ωB97M-V//r²SCAN+rVV10 gives Ta(NMe2)5 adsorbed on Si(100)-(2×1), with one H on each dimer atom (undissociated, 0.85 molecules/nm²) (remark: not checked against measurements) an adsorption energy (negative if bound) of -0.97 eV.

RPA@PBEsol//r²SCAN+rVV10 gives pyridine adsorbed on bare monoclinic HfO2(001) (undissociated, 0.95 molecules/nm²) (remark: not checked against measurements; the surface is metastable, as it has a lower form; a bond of the surface opens) an adsorption energy (negative if bound) of -2.09 eV.

RPBE gives the Si2H6 adsorption complex on clean Co(0001) (undissociated, 1.19 molecules/nm²) (remark: the same calculation in r2SCAN+rVV10 missed its lab check; partly dissociated, with a bond stretched by over 18%; at best metastable, as a reacted form is lower in r2SCAN+rVV10) an adsorption energy (negative if bound) of -2.23 eV.

ωB97M-V//r²SCAN+rVV10 gives α-cristobalite SiO2(101) with 4.9 F per nm² and adsorbed HBr (undissociated, 0.61 molecules/nm²) (remark: not checked against measurements) an adsorption energy (negative if bound) of -0.23 eV.